Computed values

compound	space group	case	theory	remark	result
Zr₅ZnSb₃	P6₃/mcm	neutral Zr vacancy (V_Zr) (8-fold site), 36-atom cell	r2SCAN	-	mean radial shift ⟨Δr⟩ of the defect's first neighbours (negative if inward) -0.041 Å; largest displacement magnitude among host-lattice atoms 0.067 Å
Be₃CdZn₂Te₆	P3m1	As incorporated on the Te sublattice (As_Te) (site 2 of 6), 1 in 24	r2SCAN+rVV10	doubtful: it includes the strain energy of another functional's geometry	substitutional energy 0.9 eV
InGa₃Se₄Te₂	Cm	neutral F interstitial (Fᵢ), 30-atom cell	OFR2	-	computed largest energy gap near the Fermi level 0.858 eV; computed energy gap between occupied and unoccupied states 0.000 eV
chalcopyrite CdSnAs2	I-42d	Ni substituting for Sn, 1 in 8	PET-OMat-S (machine-learned potential)	-	substitutional energy 1.4 eV
Fe4Rh5Zn	P4/mmm	(110) surface, 8.4 Å film	PBEsol	-	surface energy σ 2.2 J m⁻²
Mg₃Cd₄S₆Se	Cm	Au incorporated on the Cd sublattice (Au_Cd) (site 1 of 4), 1 in 8	SevenNet-0 (machine-learned potential)	-	substitutional energy 1.4 eV
Ge₂S₃Se	Cm	Te incorporated on the Se sublattice (Te_Se), 1 in 6	PBEsol+D3(BJ)	doubtful: it includes the strain energy of another functional's geometry	substitutional energy 0.6 eV
MgFePO₅	P1	neutral Fe vacancy (V_Fe), 32-atom cell	r2SCAN	-	mean radial shift ⟨Δr⟩ of the defect's first neighbours (negative if inward) 0.099 Å; largest displacement magnitude among host-lattice atoms 0.967 Å
Cr3Si-type Mo₃Al	-	Pd incorporated on the Mo sublattice (Pd_Mo), 1 in 24	r2SCAN-L	doubtful: it includes the strain energy of another functional's geometry	substitutional energy 1.0 eV
ZrSeTe	-	nanosheet	BEEF-vdW	-	ionization energy 5.1 eV
Ta₂Cr₂O₁₁	R-3m	nanosheet, 1 layer	HSE06+D3	-	cleavage energy Ecl 0.3 J m⁻²
Zr₄NbGa₃	I4/mcm	-	PBEsol	-	volume 19 Å³ per atom
WAl	Fd-3m	(1 1 1) surface plane, 10.8 Å film	HSE03	-	computed energy band gap 0.0 eV
lead chloride (PbCl₂)	-	thin (001)-oriented layer, about 9 Å thick, with Br for the outermost Cl	r2SCAN+rVV10	-	ionization energy 6.9 eV
ZrIrRhIn	I-4m2	neutral Ir vacancy (V_Ir), 32-atom cell	vdW-DF-C09	-	density of states N(E) averaged over approximately EF ± 0.4 eV 0.374 states/eV per atom
CaZnSn	Pnma	(0 0 1) surface plane, 11.9 Å film	HSEsol	doubtful	vacuum work function 2.5 eV